{"formula": "Ag3PtSbTe4", "sg": "Pca21", "xc": "r2SCAN+rVV10", "ρ_calc [g/cm³]": 8.46, "decomposition energy (negative if stable) [meV atom⁻¹]": 61, "energy of cohesion [eV/atom]": 3.31, "DOS at EF [per eV per atom]": 0.32}
{"formula": "WSeF2", "sg": "P4212", "case": "no spin", "xc": "r2SCAN+U+rVV10", "ρ_calc [g/cm³]": 6.44}
{"formula": "ScBi3As4", "sg": "Pm", "xc": "r2SCAN+rVV10", "ρ_calc [g/cm³]": 7.95, "decomposition energy (negative if stable) [meV atom⁻¹]": 118, "energy of cohesion [eV/atom]": 3.33}
{"formula": "Mn2Pt3S6", "sg": "R-3m", "xc": "DFT-r2SCAN", "ρ_calc [g/cm³]": 6.13, "decomposition energy (negative if stable) [meV atom⁻¹]": 107, "energy of cohesion [eV/atom]": 4.37, "DOS at EF [per eV per atom]": 0.38}
{"formula": "LiCaSeI", "sg": "P63mc", "xc": "DFT-r2SCAN", "ρ_calc [g/cm³]": 3.61, "decomposition energy (negative if stable) [meV atom⁻¹]": 69, "energy of cohesion [eV/atom]": 3.65}
{"formula": "ordered Sc0.4Ga0.6N", "sg": "Pmn21", "xc": "DFT-r2SCAN", "ρ_calc [g/cm³]": 5.36, "decomposition energy (negative if stable) [meV atom⁻¹]": 32, "energy of cohesion [eV/atom]": 5.28}
{"formula": "CoScZrO5", "sg": "P-1", "xc": "r2SCAN+U", "ρ_calc [g/cm³]": 5.34, "decomposition energy (negative if stable) [meV atom⁻¹]": 24}
{"formula": "Cr2GeO5", "sg": "I41/amd", "xc": "r2SCAN+U", "ρ_calc [g/cm³]": 4.61, "decomposition energy (negative if stable) [meV atom⁻¹]": 38}
{"formula": "GaMo3O6", "sg": "P1", "xc": "DFT-r2SCAN", "ρ_calc [g/cm³]": 6.28, "decomposition energy (negative if stable) [meV atom⁻¹]": 70, "energy of cohesion [eV/atom]": 5.56, "DOS at EF [per eV per atom]": 0.10}
{"formula": "LaCo2As3", "sg": "P21", "xc": "r2SCAN+rVV10", "ρ_calc [g/cm³]": 7.17, "decomposition energy (negative if stable) [meV atom⁻¹]": 73, "energy of cohesion [eV/atom]": 4.59, "DOS at EF [per eV per atom]": 0.30}
{"formula": "Zr3Nb2Sn3", "sg": "I4/m", "xc": "DFT-r2SCAN", "ρ_calc [g/cm³]": 8.02, "energy of cohesion [eV/atom]": 5.37, "DOS at EF [per eV per atom]": 0.587}
{"formula": "Cu2CSe3", "sg": "C2", "xc": "r2SCAN+rVV10", "ρ_calc [g/cm³]": 5.32, "decomposition energy (negative if stable) [meV atom⁻¹]": 85, "energy of cohesion [eV/atom]": 4.06, "DOS at EF [per eV per atom]": 0.46}
{"formula": "PdBi", "sg": "P63/mmc", "case": "without spin polarization", "xc": "r2SCAN+rVV10", "ρ_calc [g/cm³]": 11.10, "energy of cohesion [eV/atom]": 3.60, "DOS at EF [per eV per atom]": 0.337, "experiment": "PdBi (sobolevskite, P63/mmc): density = 11.88 g/cm³ (X-ray density)"}
{"formula": "Zr2SiO6", "sg": "P-1", "xc": "DFT-r2SCAN", "ρ_calc [g/cm³]": 5.30, "energy of cohesion [eV/atom]": 7.12}
{"formula": "Cu2TiO3(SeO3)", "sg": "Pbcm", "xc": "r2SCAN+rVV10", "ρ_calc [g/cm³]": 4.85, "decomposition energy (negative if stable) [meV atom⁻¹]": 51, "energy of cohesion [eV/atom]": 4.84}
{"formula": "ScAsTe", "sg": "Pnma", "xc": "r2SCAN+rVV10", "ρ_calc [g/cm³]": 6.17, "decomposition energy (negative if stable) [meV atom⁻¹]": 22, "energy of cohesion [eV/atom]": 4.40}
{"formula": "Bi2ZnFeTe5", "sg": "P-3m1", "xc": "r2SCAN+rVV10", "ρ_calc [g/cm³]": 7.09, "decomposition energy (negative if stable) [meV atom⁻¹]": 87, "energy of cohesion [eV/atom]": 2.89}
{"formula": "YMgIr2BeZn", "sg": "Cm", "xc": "DFT-r2SCAN", "ρ_calc [g/cm³]": 10.02, "decomposition energy (negative if stable) [meV atom⁻¹]": 66, "energy of cohesion [eV/atom]": 4.80, "DOS at EF [per eV per atom]": 0.46}
{"formula": "Ti3V2Mo3C8", "sg": "P63/mmc", "xc": "DFT-r2SCAN", "ρ_calc [g/cm³]": 6.66, "energy of cohesion [eV/atom]": 6.89, "DOS at EF [per eV per atom]": 0.197}
{"formula": "Al5BiP4", "sg": "Amm2", "xc": "r2SCAN+rVV10", "ρ_calc [g/cm³]": 3.67, "decomposition energy (negative if stable) [meV atom⁻¹]": 47, "energy of cohesion [eV/atom]": 4.08, "DOS at EF [per eV per atom]": 0.10}
{"formula": "MoNi2ZnP3", "sg": "Pm", "xc": "r2SCAN+rVV10", "ρ_calc [g/cm³]": 6.58, "decomposition energy (negative if stable) [meV atom⁻¹]": 80, "energy of cohesion [eV/atom]": 4.47, "DOS at EF [per eV per atom]": 0.30}
{"formula": "FeVSiO5", "sg": "C2/c", "xc": "r2SCAN+U", "ρ_calc [g/cm³]": 3.97, "decomposition energy (negative if stable) [meV atom⁻¹]": 18}
{"formula": "RbSmGaH7", "sg": "P-1", "xc": "DFT-r2SCAN", "ρ_calc [g/cm³]": 3.18, "decomposition energy (negative if stable) [meV atom⁻¹]": 55}
{"formula": "Sc2Te2S", "sg": "P21/m", "xc": "r2SCAN+rVV10", "ρ_calc [g/cm³]": 4.76, "decomposition energy (negative if stable) [meV atom⁻¹]": 67, "energy of cohesion [eV/atom]": 4.94, "DOS at EF [per eV per atom]": 0.02}
{"formula": "LaCu2InO5", "sg": "I4/mcm", "xc": "DFT-r2SCAN", "ρ_calc [g/cm³]": 7.21, "decomposition energy (negative if stable) [meV atom⁻¹]": 136, "energy of cohesion [eV/atom]": 4.91}
{"formula": "Y6CrGe", "sg": "Pmc21", "xc": "DFT-r2SCAN", "ρ_calc [g/cm³]": 4.66, "decomposition energy (negative if stable) [meV atom⁻¹]": 91, "energy of cohesion [eV/atom]": 4.23, "DOS at EF [per eV per atom]": 0.72}
{"formula": "Ir5Bi", "sg": "P4/nmm", "xc": "DFT-r2SCAN", "ρ_calc [g/cm³]": 17.79, "decomposition energy (negative if stable) [meV atom⁻¹]": 64, "energy of cohesion [eV/atom]": 6.27, "DOS at EF [per eV per atom]": 0.80}
{"formula": "BaTcO3", "sg": "Pm-3m", "xc": "DFT-r2SCAN", "ρ_calc [g/cm³]": 7.14, "energy of cohesion [eV/atom]": 5.78}
{"formula": "InGeTe", "sg": "R-3m", "xc": "r2SCAN+rVV10", "ρ_calc [g/cm³]": 5.60, "decomposition energy (negative if stable) [meV atom⁻¹]": 40, "energy of cohesion [eV/atom]": 3.32, "DOS at EF [per eV per atom]": 0.02}
{"formula": "AlTiN", "sg": "P3m1", "xc": "DFT-r2SCAN", "ρ_calc [g/cm³]": 4.02, "decomposition energy (negative if stable) [meV atom⁻¹]": 32, "energy of cohesion [eV/atom]": 5.73, "DOS at EF [per eV per atom]": 0.30}
{"formula": "Rh3SbTe5", "sg": "Pnma", "xc": "r2SCAN+rVV10", "ρ_calc [g/cm³]": 8.41, "decomposition energy (negative if stable) [meV atom⁻¹]": 8, "energy of cohesion [eV/atom]": 4.14, "DOS at EF [per eV per atom]": 0.15}
{"formula": "Fe6InRh5O18", "sg": "P-31m", "xc": "r2SCAN+U", "ρ_calc [g/cm³]": 6.33}